DFT-r2SCAN predicts that the lithium copper titanium sulfide LiCuTi4S8 (F-43m) has a volume of 18.1 Å³/atom.
SevenNet-0 (machine-learned potential) predicts that H2NaO2Rb (Pm) (under biaxial strain of +2% in the (001) plane) has a volume of 17.7 Å³/atom.
DFT-PBEsol gives the tin arsenide Sn3As2 (Pn-3m) (at 1.5 GPa) a calculated band gap of 0.00 eV.
RPBE predicts that the Li-Ca-Pb compound LiCaPb2 (F-43m) has an energy of formation of -0.27 eV/atom.
GFN1-xTB (tight binding) predicts that the zirconium titanium nitride ZrTi5N6 (C2/m) (under uniaxial strain of +2.4% in the [100] direction, other dimensions fixed) has an energy relative to the unstrained cell of 6.781 meV/atom and a uniaxial stress, positive in tension of 8.486 GPa.
SCAN predicts that FPbSbSn (Amm2) has a density of states within about 0.2 eV of the Fermi level of 0.380 states/eV per atom and a mean Fermi velocity of 6.517 10⁵ m/s.
HSE06@PBE predicts that artroeite (AlF3H2O2Pb) (under biaxial strain of -1.2% in the (001) plane) has a calculated band gap of 5.76 eV.
PBE+D4 gives a two-dimensional structure of BiSbTe3 (in-plane uniaxial ε = +0.75%, ⊥ shortest lattice translation) an ionization energy of 5.13 eV.